First-principles data

## tetragonal BaAu2SnTe4 (#114)
DD-RSH-CAM with spin-orbit coupling results
calculated bandgap: 1.49 eV

## trigonal BiMgCdAlTe2 (#156)
r2SCAN+rVV10 results
heat of formation: -0.50 eV/atom